DFT results

According to r2SCAN meta-GGA, trigonal LaTiPt$_{2}$Ge$_{2}$ (lanthanum titanium platinum germanide) (P-3m1) (with the lattice vectors of LaTiNi$_{2}$Ge$_{2}$) has a mean NN distance of 2.558 Å and an average nearest-neighbor distance at the 7-coordinate Pt site of 2.581 Å.
At the DFT (PBEsol) level, Ti3Pt (Cmcm) (on the lattice of Hf3Pt) shows a mean NN distance of 2.664 Å and an average distance from the Ti site to its first coordination shell of 3.083 Å.
According to r2SCAN meta-GGA, monoclinic Cu$_{6}$V$_{2}$S$_{4}$TeSe$_{3}$ (Cm) ((001) biaxial strain, ε$_{∥}$ = +1%, ε$_{⊥}$ = 0) has a mean NN distance of 2.283 Å, a shortest Se–neighbor distance in the first coordination shell of 2.337 Å and a d$_{max}$ from Se to its first coordination shell of 2.446 Å.
According to r2SCAN+rVV10, monoclinic PbBiTe$_{3}$ (lead bismuth telluride) (P2$_{1}$/m) (with the lattice vectors of GeBiTe$_{3}$) has a mean NN distance of 3.040 Å and an average nearest-neighbor distance at the 6-coordinate Pb site of 3.115 Å.
At the DFT (PBEsol) level, triclinic Ta$_{2}$AgO$_{6}$ (tantalum silver oxide) (P-1) (with the lattice vectors of V$_{2}$AgO$_{6}$) shows a mean NN distance of 1.869 Å and an average nearest-neighbor distance at the 5-coordinate Ta site of 1.932 Å.
According to r2SCAN meta-GGA, monoclinic Sr$_{3}$CaCd$_{4}$O$_{8}$ (strontium calcium cadmium oxide) (Pm) (with the lattice vectors of Sr$_{3}$CaZn$_{4}$O$_{8}$) has a mean NN distance of 2.252 Å and an average nearest-neighbor distance at the 4-coordinate Cd site of 2.199 Å.
According to DFT (PBEsol), monoclinic Sn$_{2}$Cr$_{3}$S$_{8}$ (tin chromium sulfide) (C2/m) (with the lattice vectors of Sn$_{2}$Cr$_{3}$Se$_{8}$) has a mean NN distance of 2.431 Å and an average distance from the S site to its first coordination shell of 2.530 Å.
According to r2SCAN meta-GGA, Ti4SnSiC2 (P-6m2) (+1% uniaxial strain along [11-20], other dimensions held) has a mean NN distance of 2.299 Å, a shortest Sn–neighbor distance in the first coordination shell of 2.955 Å and a d$_{max}$ from Sn to its first coordination shell of 3.142 Å.
According to r2SCAN meta-GGA, La8Sc2Sb2SeS3 (C2/m) (on the lattice of La8Al2Sb2SeS3) has a mean NN distance of 3.042 Å and an average nearest-neighbor distance at the 6-coordinate Sc site of 3.251 Å.
According to r2SCAN meta-GGA, tetragonal Sn$_{4}$PbSe$_{5}$ (tin lead selenide) (I4/m) (+2.4% uniaxial deformation along [100], cell otherwise fixed) has a mean NN distance of 2.993 Å, a shortest Sn–neighbor distance in the first coordination shell of 2.966 Å and a d$_{max}$ from Sn to its first coordination shell of 3.160 Å.
At the r2SCAN meta-GGA level, monoclinic La$_{2}$Mo$_{2}$C$_{3}$ (lanthanum molybdenum carbide) (C2/m) (with the lattice vectors of Y$_{2}$Mo$_{2}$C$_{3}$) shows a mean NN distance of 2.195 Å and an average nearest-neighbor distance at the 5-coordinate La site of 2.593 Å.
At the HSE06 hybrid DFT level, tetragonal CaTiO3 (I4/mcm) (+2.4% uniaxial strain along [100], other dimensions held) shows a mean NN distance of 2.049 Å, a shortest Ca–neighbor distance in the first coordination shell of 2.459 Å and a d$_{max}$ from Ca to its first coordination shell of 2.745 Å.